First-principles data

According to HSE, Pd replacing Al in Al2 As1 Sb1 in P-4m2 (alloy with an ordered atomic arrangement) (remark: a charge may not be stable) has a lowest stable charge of -2 e.

According to DD-RSH-CAM, Re replacing Al in MgAl2O4 spinel has a lowest stable charge of -2 e.

At the HSE level, Cl replacing S in 2H-MoS2 in P6_3/mmc (remark: this method missed its lab check) shows a lowest stable charge of 0.00 e.

At the r2SCAN+rVV10 with HSE06 band edges level, Li on Hf's site in 1T-HfS2 in P-3m1 (remark: a further charge may be stable) shows a lowest stable charge of -3 e.

According to HSE, Nb replacing Al in YAG (Y3Al5O12) in Ia-3d (Wyckoff 16a site, 6-fold coordinated by O, mean neighbour distance 1.92 Å) (remark: a charge may not be stable; the carriers may be the host's own) has a lowest stable charge of -2 e.

At the DD-RSH-CAM level, Nb replacing Pb in rock-salt PbSe in Fm-3m (remark: a further charge may be stable; this method missed its lab check) shows a lowest stable charge of 0.00 e.

At the r2SCAN with HSE06 band edges level, Ru on Sn's site in Zn2SnO4 in P4122 (remark: a charge may not be stable; a further charge may be stable) shows a lowest stable charge of -1 e.

At the DD-RSH-CAM level, P in an interstitial position in magnesium zinc selenide (MgZn7Se8) in F-43m (alloy with an ordered atomic arrangement) (remark: a lower state may be missing; a further charge may be stable; this method missed its lab check) shows a lowest stable charge of -1 e.

At the DD-RSH-CAM level, interstitial P in ZrSiO4 in I41/amd (remark: a lower state may be missing; a charge may not be stable; the carriers may be the host's own; a further charge may be stable; this method missed its lab check) shows a lowest stable charge of -5 e.

At the HSE level, interstitial P in h-BN in P63/mmc (remark: a lower state may be missing; a further charge may be stable; this method missed its lab check) shows a lowest stable charge of -3 e.

At the DD-RSH-CAM level, Ta in an interstitial position in zinc-blende ZnS (remark: a lower state may be missing; a further charge may be stable; this method missed its lab check) shows a lowest stable charge of -1 e.

At the DD-RSH-CAM level, interstitial Ni in cubic Sc2O3 in Ia-3 (remark: a lower state may be missing; a further charge may be stable; this method missed its lab check) shows a lowest stable charge of 0.00 e.

At the r2SCAN with HSE06 band edges level, P on Y's site in rhombohedral YOF in R-3m (remark: a further charge may be stable) shows a lowest stable charge of -2 e.